{"formula": "ZnBi₂F₈ (zinc bismuth fluoride)", "sg": "C2/m, #12", "case": "Cl_F (next to 1 Bi and 1 Zn), 1 in 32", "xc": "DFT (PBEsol)", "calculated maximum gap around the Fermi energy [eV]": 4.363, "calculated E_gap (HOMO-LUMO) [eV]": 4.363}